Computed values

DFT-PBEsol gives a molybdenum dopant on an aluminum site in Ti2AlC MAX phase (1 of 8 replaced) a density of states within about 0.4 eV of the Fermi level of 0.563 states/eV per atom.

DFT-PBEsol predicts that zirconium hafnium selenide (ZrHf2Se) (Cmcm) has a density of states within about 0.4 eV of the Fermi level of 0.617 states/eV per atom, a shear modulus (Hill average) of 58.48 GPa, a Young's modulus (Hill average) of 152.5 GPa, a highest zone-centre vibration of the computed cell of 214.7 cm⁻¹, a Poisson's ratio (Hill average) of 0.304 and a longitudinal speed of sound in a polycrystal of 4.317 km/s.

hybrid DFT (HSE06) predicts that Pt substituting for Pd (site 2 of 4) in HfPd9Zn2 (P4/mmm) (1 in 36) has a density of states within about 0.4 eV of the Fermi level of 0.596 states/eV per atom.

rev-vdW-DF2 gives a cadmium dopant on a zinc site in Sr-Mg-Zn compound SrMgZn (P-6m2) (1 of 12 replaced) a density of states within about 0.4 eV of the Fermi level of 0.761 states/eV per atom.